Calculated properties

We ran PET-MAD-S 1.6 (machine-learned potential) on CuAlSSe in R3m (ε_biax = -0.75% in the (11-20) plane) and found that its lowest optical phonon frequency at Γ (imaginary shown as negative) is 59.84 1/cm.

We ran MACE-MPA-0 (machine-learned potential) on Ti₃Co₃GeSi₂ in P-62m and found that its lowest optical phonon frequency at Γ (imaginary shown as negative) is 97.62 1/cm.

We ran LDA on ordered In₀.₅Ga₀.₅N in P-4m2 ((001) biaxial strain, ε∥ = +1%, ε⊥ = 0) and found that its lowest optical phonon frequency at Γ (imaginary shown as negative) is 147.3 1/cm.

When ordered W₀.₅Mo₀.₅Se₂ in P-6m2 (ε_biax = +2% in the (0001) plane) is calculated with rev-vdW-DF2, the lowest optical phonon frequency at Γ (imaginary shown as negative) is 23.97 1/cm.

When anatase-type zirconia is calculated with r2SCAN, the lowest optical phonon frequency at Γ (imaginary shown as negative) is 133.0 1/cm, the orientationally averaged electronic relative permittivity εr,∞ is 4.122, the n∞ (orientational average) is 2.030 and the refractive index difference ne − no is -0.037. Experiment gives ZrO2 (baddeleyite, P21/c) a size of the birefringence of 0.07 (single crystal, at 589 nm). Experiment gives ZrO2 (phase not stated) an electronic permittivity of 4.8 (refractive index squared) and a refractive index of 2.2 (average index).

When ordered CdS₀.₇₅Te₀.₂₅ in P3m1 (ε_biax = -1.2% in the (0001) plane) is calculated with Stillinger-Weber (force field), the lowest optical phonon frequency at Γ (imaginary shown as negative) is 49.52 1/cm.

When alpha-KHF2 in I4/mcm (+1.5% uniaxial strain along [100]) is calculated with PBE, the lowest optical phonon frequency at Γ (imaginary shown as negative) is 101.2 1/cm, the orientationally averaged electronic relative permittivity εr,∞ is 1.870 and the n∞ (orientational average) is 1.367. Measurements on unstrained KHF2 (I4/mcm) find a refractive index of 1.342 (single crystal, at 589 nm, along c).

We ran PBEsol on Y₂SSe₂ in P-6m2 (ε_biax = +2% in the (0001) plane) and found that its lowest optical phonon frequency at Γ (imaginary shown as negative) is 41.68 1/cm and its orientationally averaged electronic relative permittivity εr,∞ is 6.364.

When Fe₃Rh₃AsP₂ in Pm is calculated with MACE-MPA-0 (machine-learned potential), the lowest optical phonon frequency at Γ (imaginary shown as negative) is 75.36 1/cm.

We ran PET-OMAD-S (machine-learned potential) on ordered Sn₀.₁₂₅Si₀.₈₇₅ in P-43m (ε_biax = +0.5% in the (001) plane) and found that its lowest optical phonon frequency at Γ (imaginary shown as negative) is 83.40 1/cm.

When zirconium silicon sulfide (ZrSiS) in P4/nmm (ε_biax = +0.5% in the (001) plane) is calculated with LDA, the lowest optical phonon frequency at Γ (imaginary shown as negative) is 134.4 1/cm.

We ran LDA on L10 FePt in P4/mmm (+1% biaxial strain in the (001) plane, other dimensions held) and found that its lowest optical phonon frequency at Γ (imaginary shown as negative) is 163.5 1/cm.

We ran GFN1-xTB (tight binding) on Bi₇AsTe₄ in P3m1 and found that its lowest optical phonon frequency at Γ (imaginary shown as negative) is 29.32 1/cm.

When antimony telluride (Sb₂Te₃) in R-3m (ε_biax = -1.5% in the (0001) plane) is calculated with CHGNet 0.3.0+D3(BJ) (machine-learned potential), the lowest optical phonon frequency at Γ (imaginary shown as negative) is 16.08 1/cm.

When Ca2ZrRuO6 in P4/mmm is calculated with SevenNet-0 (machine-learned potential), the lowest optical phonon frequency at Γ (imaginary shown as negative) is -189.8 1/cm.

We ran rigid-ion Morse (force field) on Ba₂SnZrO₆ in P4/mmm and found that its lowest optical phonon frequency at Γ (imaginary shown as negative) is 96.55 1/cm.

We ran MACE-MPA-0 (machine-learned potential) on ScCrH₂ in Pmmm (uniaxial strain ε = +1% along [001]) and found that its lowest optical phonon frequency at Γ (imaginary shown as negative) is 141.2 1/cm.

When HfVTi₂Si₄ in Pmm2 is calculated with PET-OMat-S (machine-learned potential), the lowest optical phonon frequency at Γ (imaginary shown as negative) is 66.43 1/cm.

We ran PBE on GeNbAsO6 in P312 and found that its lowest optical phonon frequency at Γ (imaginary shown as negative) is -112.2 1/cm.

We ran rev-vdW-DF2 on ordered Sn₀.₅Ge₀.₅O in P4/nmm (remark: doubtful: two programs disagree under rev-vdW-DF2) and found that its lowest optical phonon frequency at Γ (imaginary shown as negative) is 31.57 1/cm.

We ran PBEsol on zirconium germanate (ZrGeO₄) in I-4m2 (at 4 GPa) and found that its lowest optical phonon frequency at Γ (imaginary shown as negative) is 158.5 1/cm, its orientationally averaged electronic relative permittivity εr,∞ is 4.377, its n∞ (orientational average) is 2.092 and its refractive index difference ne − no is 0.019.

When an isolated sheet of gallium telluride (GaTe) (uniaxial strain εyy = +2%, y in-plane and ⊥ shortest lattice vector) is calculated with PET-MAD-S 1.6+D3(BJ) (machine-learned potential), the lowest optical phonon frequency at Γ (imaginary shown as negative) is 44.63 1/cm.

We ran PET-OMat-S (machine-learned potential) on cuprous oxide (Cu₂O) in Pn-3m ([001]–[110] shear strain: +1.5%) and found that its lowest optical phonon frequency at Γ (imaginary shown as negative) is 36.98 1/cm.

We ran r2SCAN on Ru₃Rh in P-6m2 and found that its lowest optical phonon frequency at Γ (imaginary shown as negative) is 126.0 1/cm.

When cadmium oxide (CdO) in Fm-3m (uniaxial strain ε = +1.6% along [110]) is calculated with PET-OMat-S (machine-learned potential), the lowest optical phonon frequency at Γ (imaginary shown as negative) is 214.2 1/cm.

When 1T-hafnium diselenide in P-3m1 (uniaxial strain ε = -0.5% along [11-20]) is calculated with rev-vdW-DF2, the lowest optical phonon frequency at Γ (imaginary shown as negative) is 98.43 1/cm.

We ran PBE on LiAgH₂ in Pmn2₁ and found that its lowest optical phonon frequency at Γ (imaginary shown as negative) is 54.94 1/cm, its orientationally averaged electronic relative permittivity εr,∞ is 6.368 and its n∞ (orientational average) is 2.523.

We ran rev-vdW-DF2 on h-boron nitride in P6₃/mmc (uniaxial strain ε = +0.8% along [11-20]) and found that its lowest optical phonon frequency at Γ (imaginary shown as negative) is 36.59 1/cm.

We ran Tersoff (force field) on Ge₅Si in P3m1 (ε_biax = +1% in the (0001) plane) and found that its lowest optical phonon frequency at Γ (imaginary shown as negative) is 92.09 1/cm.

We ran r²SCAN+D3(BJ)-ATM on LiAgO in I4/mmm and found that its lowest optical phonon frequency at Γ (imaginary shown as negative) is 57.08 1/cm.

We ran PET-MAD-S 1.6 (machine-learned potential) on alpha-Ta2C in P-3m1 and found that its lowest optical phonon frequency at Γ (imaginary shown as negative) is 109.5 1/cm.

When HfNbVIrO₈ in Pmmm is calculated with PET-OMat-S (machine-learned potential), the lowest optical phonon frequency at Γ (imaginary shown as negative) is -103.4 1/cm.